First-principles data

[PBE] orthorhombic Ge1 Mg3 O4 (space group Cmmm): mean electronic relative permittivity = 4.650, lowest optical phonon at the zone centre (negative if imaginary) = -40.08 cm⁻¹
[PBEsol] zinc-blende GaN (space group F-43m), on the lattice of AlN: mean electronic relative permittivity = 5.518, long-wavelength refractive index (mean over directions) = 2.349, birefringence (extraordinary less ordinary index) = 0.000; vs measured: unstrained GaN (zinc blende, F-43m): refractive index 2.3 (infrared); unstrained GaN (zincblende, F-43m): electronic permittivity 5.3 (300 K)
[PBE] rhombohedral Ag2 Al1 B1 O6 Zr1 (space group R3m) (remark: doubtful): mean electronic relative permittivity = 4.524, long-wavelength refractive index (mean over directions) = 2.127
[LDA] 3C-AlN: mean electronic relative permittivity = 4.559, long-wavelength refractive index (mean over directions) = 2.135, birefringence (extraordinary less ordinary index) = 0.000; vs measured: electronic permittivity 4.2 (zinc blende); AlN (P63mc): refractive index 2.15 (infrared)